Simulation summary

RPBE gives Al2PSb [Ima2] (remark: doubtful: it includes the strain energy of another functional's geometry) an enthalpy of formation of -0.33 eV per atom. vdW-DF-cx predicts that HfSiN [Cmmm] (remark: doubtful: it includes the strain energy of another functional's geometry) has an enthalpy of formation of -0.54 eV per atom. GGA-PBEsol gives Ti2MnRh [P4/mmm] an enthalpy of formation of -0.65 eV per atom. DFT-LDA gives AlBP2 [C2/m] (remark: doubtful: it includes the strain energy of another functional's geometry) an enthalpy of formation of -0.20 eV per atom. DFT-LDA gives Al4C2Sn [R3m] (remark: doubtful: it includes the strain energy of another functional's geometry) an enthalpy of formation of 0.09 eV per atom. PBE+D3(BJ) predicts that Sn4S7Se [P3m1] has an enthalpy of formation of -0.50 eV per atom. r²SCAN predicts that Sb2TaOsO8 [I-4] (remark: doubtful: it includes the strain energy of another functional's geometry) has an enthalpy of formation of -1.55 eV per atom. GGA-PBEsol gives Li2SbPO6 [R-3] an enthalpy of formation of -1.83 eV per atom. r²SCAN gives TiNbO4 [Pmma] an enthalpy of formation of -2.95 eV per atom. revPBE predicts that PbSiGe2 [P-4m2] has an enthalpy of formation of 0.20 eV per atom. GGA-PBEsol gives YSc3InN5 [I4mm] an enthalpy of formation of -1.51 eV per atom. RPBE predicts that Co3SeSn2S [R3m] (remark: doubtful: it includes the strain energy of another functional's geometry) has an enthalpy of formation of -0.15 eV per atom. MACE-MPA-0 (machine-learned potential) gives MgAs2O5 [Cmcm] an enthalpy of formation of -1.58 eV per atom. GGA-PBE gives Ta3Zr5Si8 [Pmm2] an enthalpy of formation of -0.42 eV per atom. GGA-PBE predicts that ZnFe2HfO6 [R3] has an enthalpy of formation of -1.87 eV per atom. PET-OMat-S (machine-learned potential) predicts that Ta3Ni4 [R-3] has an enthalpy of formation of -0.21 eV per atom. r²SCAN predicts that alpha-PbO2-type SnO2 [Pbcn] has an enthalpy of formation of -1.85 eV per atom. Experiment gives SnO2 (tetragonal, P42/mnm) a formation enthalpy of -577.63 kJ/mol, or -1.9956 eV/atom (298 K). GGA-PBE gives Hg4S2SeTe [P1] (58% unlike-species pairs, P1 ordering) an enthalpy of formation of -0.27 eV per atom. GGA-PBE predicts that Sc2Fe4Nb2Si7 [I4/mmm] has an enthalpy of formation of -0.67 eV per atom. rev-vdW-DF2 gives InAuSe [Cmme] (remark: doubtful: it includes the strain energy of another functional's geometry) an enthalpy of formation of 0.07 eV per atom. GGA-PBEsol gives chalcopyrite CdSnAs2 [I-42d] an enthalpy of formation of -0.09 eV per atom. In the lab, it shows a formation enthalpy of -60.7 kJ/mol. LAK gives CuGe4Se2Te3 [Cm] (remark: doubtful: it includes the strain energy of another functional's geometry) an enthalpy of formation of 0.11 eV per atom. GGA-PBE predicts that MnCu3 [P4/mmm] (remark: not the ground state) has an enthalpy of formation of 0.10 eV per atom. RPBE gives CdZnSeTe [P3m1] an enthalpy of formation of -0.51 eV per atom.